Calculated properties

RPBE on rescaled r2SCAN geometries gives a freestanding 1.7 nm (110) film of AuAl$_2$ in Fm-3m (8 atomic layers, 300 K, current along [1-10]) (remark: not checked against measurements) a ballistic conductance per unit width of 14.8 G₀/nm, a ballistic conductance per unit area of 0.664 ×10¹⁵ S/m², a ballistic conductance per unit area relative to bulk of 0.950 and a bulk-normalized conductivity (CRTA, same τ as bulk) of 0.785.

PBEsol on HSE06 geometries gives the $\mathrm{La_{Al}}$–$\mathrm{F_{O}}$ center in alpha-Al$_2$O$_3$ (charge 0, spin 1/2, about C1 symmetry, nucleus: O with 4 Al at 1.86 to 2.07 Å, 2.03 Å from the atom with the most spin) (remark: this charge is never the stable one) an isotropic hyperfine parameter a for ¹⁷O of -105 MHz, a ¹⁷O anisotropic HFCC A$_{aniso}$ (A∥ = A$_{iso}$ + 2A_aniso) of -7.10 MHz, an e²qQ/h for ¹⁷O of 2.56 MHz and a site spin magnetisation (Voronoi-cell integration) of 0.071 electrons.

HSE06 hybrid DFT predicts that B on Ga's site next to a vacancy of Ga in zinc-blende GaAs in F-43m (charge -1, spin 1, about Cs symmetry, nucleus: Ga with 4 As at 2.44 to 2.50 Å, 4.32 Å from the atom with the most spin, mean of 2 alike) (remark: the isotropic part lacks core polarization) has a ⁶⁹Ga A-tensor eigenvalue of least magnitude of -17.1 MHz, an intermediate-magnitude principal value of the ⁶⁹Ga hyperfine tensor of -20.1 MHz and a ⁶⁹Ga principal hyperfine coupling constant (largest in magnitude) of -21.4 MHz.

transition-state theory on HSE06-D3(BJ)//r2SCAN+rVV10 with a ωB97M-V cluster correction predicts that the etch step (*Si)2(*SiF)SiF + H2O(g) → (*Si)2SiF(OH) + *SiHF (H2O breaking the Si-Si dimer bond) on Si(100)-2×1 with the dangling bond of every dimer atom saturated by one F (1.18 nm² cell) (remark: r2SCAN+rVV10 missed its lab check on barriers) has a log10 of the forward rate constant (s⁻¹) at 25 °C, starting from the adsorbed reactant of -7.6 and a log10 of the forward rate constant (s⁻¹) at 250 °C, starting from the adsorbed reactant of 0.9.

HSE06+D3(BJ) predicts that an O vacancy near the interface of a-HfO$_2$ on ML WSe$_2$ (6.3 Å into the amorphous HfO2 from interface 1, at a site bonded to 3 Hf) (remark: one site in one model) has a net spin moment of the cell at charge 0 of 0.00 μ_B and a minimum Hf–Hf distance across the vacancy (q = 0) of 3.17 angstrom.

r2SCAN meta-GGA predicts that the bound B–vacancy pair, with the vacancy on the Al site, in NbAl$_3$ in I4/mmm (the lowest of the inequivalent Al sites, B next to 4 Nb and 8 Al, including the vacancy's formation, B taken from B2H6 with release of H2, removed Al referred to the pure element) (remark: not checked against measurements) has a solution energy E$_{sol}$ excluding zero-point energy of 2.07 eV and a dissolution energy including zero-point vibrational energy of 1.67 eV.

r2SCAN+rVV10 gives the reaction Si-O + H2S → Si-SH + H-O of one molecule with one Si-O bond in amorphous silicon oxyfluoride (SiOF) whose F atomic fraction is 7% (represented by Si$_{36}$F$_8$O$_{68}$) (at one 1.62 Å bond picked for a low transition state, with the attacked Si bonded to 1 F and 3 O, and the leaving O to 2 Si at an angle of 122° to the bond, in the product) (remark: the glass is a bond-switching model) a Bader effective charge of the Si being attacked of 3.13 e, a QTAIM charge of the leaving O atom of -1.47 e, a QTAIM charge of the molecule's S atom of -0.62 e and a Bader charge of the transferred hydrogen of 0.67 e.

r2SCAN meta-GGA predicts that $\mathrm{O_{i}}$ in cubic Y$_2$O$_3$ (charge 0, C1 symmetry, atom: the defect's O, with 1 O and 3 Y as neighbours) has an ω$_E$ (stiffest axis, all other atoms clamped) of 648 1/cm, a ν̃_E (intermediate-stiffness axis, all other atoms fixed) of 543 1/cm and an Einstein wavenumber along the softest principal axis (all other atoms fixed) of 278 1/cm.

r2SCAN meta-GGA gives a Zn atom (bonded to 4 O; 2.33 Å from the defect) at interstitial H (charge +1; as a hydroxyl; nearest metals Ga at 2.3 Å, Zn at 2.3 Å, Zn at 2.7 Å, Ga at 2.8 Å and In at 3.0 Å) in amorphous InGaZnO$_4$ with a low mass density of 5.53 g cm⁻³ (remark: not checked against measurements; a learned potential made the glass; without the cell's charged background, about 0.2 eV higher per unit of positive charge; with the core hole its sign may differ) an initial-state ΔBE(Zn 1s) vs. the Zn mean in the defect-free film of 0.39 eV and an initial-state contribution to the Zn 1s binding energy shift, referenced to the same atom with no defect present of 0.01 eV.

HSE06 on r2SCAN geometries predicts that an O atom (bonded to 1 In and 3 Zn; 3.60 Å from the defect) at interstitial H (charge +1; as a hydroxyl; nearest metals In at 2.6 Å, In at 2.7 Å, In at 2.8 Å, Zn at 3.0 Å and In at 3.1 Å) in amorphous indium-zinc oxide (1:1 In:Zn) (remark: such values missed their lab check; a learned potential made the glass) has a nuclear quadrupole coupling constant C_Q of ¹⁷O of 3.07 MHz.

r2SCAN on r2SCAN+rVV10 geometries gives intact adsorbed AsH3 on distorted, bare (100) slab of cubic TaN (coverage 0.65 per nm²) (remark: the thin slab distorts; the surface is metastable, as it has a lower form; at best metastable, as a reacted form is lower) a surface work function in the presence of the adsorbate of 2.94 eV.

LAK on r2SCAN geometries predicts that rhombohedral (R3m) InGaZnO$_4$ in which 6.25% of the Zn is replaced by Y ([Y] = 7.7×10²⁰ cm⁻³) (crystal with Ga and Zn in separate layers, periodic array of neutral dopants, at the undoped r2SCAN lattice, no spin-orbit coupling) (remark: not checked against measurements) has a cell volume times rms matrix element of the dopant potential between conduction states separated by 0.60 Å⁻¹ and lying 1.09 eV from the band edge of 8 eV Å³.